First-principles data

gaseous BHCl, name: chlorohydridoboron | ωB97M-V//ωB97X-D3(BJ) | positive-ion energy change on relaxing from the neutral's geometry: -1.22 eV | anion energy change on optimisation from the neutral molecule's geometry: -0.48 eV
gaseous Zn(NHtBu)2, name: bis(tert-butylamido)zinc | ωB97M-V//ωB97X-D3(BJ) | positive-ion energy change on relaxing from the neutral's geometry: -0.30 eV